Calculated properties

When Ag2InF5 (Cmcm) is calculated with DFT (r2SCAN), the largest F–ligand distance in the first coordination shell is 2.418 Å.
We ran hybrid DFT (HSE06) on In2F3 (C2/m) ((001)-plane biaxial strain: +1.5%) and found that its largest F–ligand distance in the first coordination shell is 2.922 Å and its out-of-plane strain normal to (001) is -1.820 %.
When AsOF (P2_1) ((010)-plane biaxial strain: +1%) is calculated with rev-vdW-DF2, the largest F–ligand distance in the first coordination shell is 1.823 Å and the out-of-plane strain normal to (010) is -0.545 %.
We ran hybrid DFT (HSE06) on Rb2AgTlF6 (C2/m) (+1% uniaxial strain parallel to [100]) and found that its largest F–ligand distance in the first coordination shell is 2.472 Å and its average strain perpendicular to the loading direction is -0.372 %.
When germanium(IV) fluoride (GeF4) (C2/c) ((010)-plane biaxial strain: +1%) is calculated with HSE06+D3, the largest F–ligand distance in the first coordination shell is 1.690 Å and the out-of-plane strain normal to (010) is -0.643 %.
When C7H5F2NO (P2_1) (6 GPa) is calculated with r2SCAN+D3(BJ), the largest F–ligand distance in the first coordination shell is 1.342 Å and the volumetric strain is -19.20 %.
We ran r2SCAN+D3(BJ) on C2F6Hg2O6S2 (P-1) and found that its largest F–ligand distance in the first coordination shell is 1.332 Å.
When Cs2HfF4Br2 (C2/m) ((001)-plane biaxial strain: +1%) is calculated with DFT (r2SCAN), the largest F–ligand distance in the first coordination shell is 1.973 Å and the out-of-plane strain normal to (001) is -0.800 %.
When Ag3AlF8 (C222) (-2% uniaxial strain parallel to [100]) is calculated with DFT (r2SCAN), the largest F–ligand distance in the first coordination shell is 2.099 Å and the average strain perpendicular to the loading direction is 0.615 %.
When RbPaF6 (Cmme) (at 7.5 GPa) is calculated with r2SCAN+D3(BJ), the largest F–ligand distance in the first coordination shell is 2.606 Å and the volumetric strain is -22.80 %.